Calculations on the band of the Si-O stretch of OH bonded to Si (mixed with the bend of OH bonded to Ge; motion of the slab's own bonds; 4 modes per cell) at the reacting site before the step Ge-O-H* + Hf(NMe2)4 → Ge-O-Hf(NMe2)3* + HNMe2 (earlier: GeCl4 binds at O-H and loses Cl as HCl, then H2O replaces the grafted group's Cl with OH, releasing HCl (three times)) on (101)-oriented alpha-cristobalite SiO₂ with 4.9 Q3 Si-OH surface sites per nm² (1.6 nm² cell) with PBEsol yield a mean length of the stretching bonds of 1.636 Å. With r2SCAN+rVV10, we obtain for the band of the antisymmetric C-H stretch of CH3 bonded to N (2 modes per cell) at the reacting site before the step NMe2* + H* → HNMe2 (earlier: HNMe2 dissociates at a bond to H) on clean (111) surface of rhodium (1.0 nm² cell) a mean length of the stretching bonds of 1.097 Å and a Cartesian force constant between the bond's two atoms (along the bond) of 28.7 eV/Å². With r2SCAN+rVV10, we obtain for the band of the O-H stretch of OH bonded to Hf and La (one mode per cell) at the reacting site after the step O-H* + O-HfCl3* → (O)2HfCl2* + HCl (earlier: HfCl4 binds at O-H and loses Cl as HCl) on hydroxylated hexagonal La₂O₃(0001) with 10.0 × 10¹⁴ OH per cm² (1.2 nm² cell) (remark: one of several forms of this termination; the product may have lower forms) a mean length of the stretching bonds of 0.962 Å and a Cartesian force constant between the bond's two atoms (along the bond) of 49.8 eV/Å². With rev-vdW-DF2, we obtain for the band of the Si-H stretch of SiH bonded to three Si (the higher in wavenumber of 2 such; 2 modes per cell) at the reacting site after the step Si-H* + Mo(NtBu)2(NMe2)2 → Si-Mo(NtBu)2(NMe2)* + HNMe2 on 2×1-reconstructed (100) face of silicon with one hydrogen atom chemisorbed on every dimer atom (1.2 nm² cell) (remark: the product may have lower forms) a mean length of the stretching bonds of 1.502 Å. Calculations on the band of the antisymmetric Si-Cl stretch of Cl bonded to Ru and Si (one mode per cell) at the reacting site after the step SiCl4 → SiCl3* + Cl* on clean (0001) surface of ruthenium (1.0 nm² cell) with PBEsol (remark: the product may have lower forms) yield a mean length of the stretching bonds of 2.187 Å. With rev-vdW-DF2, we obtain for the band of the C-C stretch of CH3 bonded to C (2 modes per cell) at the reacting site after the step ZnEt2 → ZnEt* + Et* on clean (110) surface of molybdenum (1.1 nm² cell) (remark: the product may have lower forms) a mean length of the stretching bonds of 1.526 Å. Calculations on the band of the Mo-O stretch of O bonded to Cu and Mo (one mode per cell) at the reacting site after the step MoO2Cl2 → MoO2Cl* + Cl* on bare Cu(110) (1.1 nm² cell) with rev-vdW-DF2 (remark: the product may have lower forms) yield a mean length of the stretching bonds of 1.746 Å. With PBEsol, we obtain for the band of the Al-O stretch of OH bonded to two Al (one mode per cell) at the reacting site after the step O-HfCl3* + H2O → O-HfCl2(OH)* + HCl (earlier: HfCl4 binds at O-H and loses Cl as HCl) on hydroxyl-covered (0001) face of alpha-Al₂O₃ with 15.3 bridged OH groups/nm² (1.4 nm² cell) (remark: the product may have lower forms) a mean length of the stretching bonds of 1.809 Å. With PBEsol, we obtain for the band of the Mo-Cl stretch of Cl bonded to Mo (one mode per cell) at the reacting site after the step MoO2Cl2 → MoO2Cl* + Cl* on clean (111) surface of platinum (1.1 nm² cell) (remark: the product may have lower forms) a mean length of the stretching bonds of 2.245 Å. With r2SCAN+rVV10, we obtain for the band of the symmetric Si-C stretch of CH3 bonded to Si (mixed with the symmetric Si-O stretch of O bonded to two Si; the lower in wavenumber of 2 such; one mode per cell) at the reacting site after the step O-H* + SiMe3(NMe2) → O-SiMe3* + HNMe2 on Si0.5Ge0.5(100), with OH on each dimer's Si and H on its Ge, on alternate sides of the row (1.2 nm² cell) (remark: one random arrangement of the alloy; the product may have lower forms) a mean length of the stretching bonds of 1.863 Å, a Cartesian force constant between the bond's two atoms (along the bond) of 14.8 eV/Å² and a share of the named motion in the band of 36 %. With r2SCAN+rVV10, we obtain for the band of the Ge-O stretch of OH bonded to Ge (4 modes per cell) at the reacting site before the step O-H* + HfCl4 → O-HfCl3* + HCl on Ge(100)-(2×1), with one OH and one H on each dimer, and every OH on the same side of the row (1.3 nm² cell) a mean length of the stretching bonds of 1.810 Å and a Cartesian force constant between the bond's two atoms (along the bond) of 18.8 eV/Å². With rev-vdW-DF2, we obtain for the band of the Si-N stretch of NH2 bonded to Si (the lower in wavenumber of 2 such; 2 modes per cell) at the reacting site after the step N-H* + SiMe3(NMe2) → N-SiMe3* + HNMe2 on a-Si₃N₄ with NH₂ and NH surface densities of 4.3 and 4.3 nm⁻² (1.2 nm² cell) (remark: one small patch, and a learned potential made the glass; the product may have lower forms) a mean length of the stretching bonds of 1.752 Å.